Within derived from Berry phases for the Born charges (r2SCAN+U), In3MoO7 (P21) is found to have a max. principal BEC of Mo of 7.62 e.

Gd4Mo4O11 (Pbam, no. 55) was studied in derived from Berry phases for the Born charges (r2SCAN), where its max. principal BEC of Mo equals 4.42 e.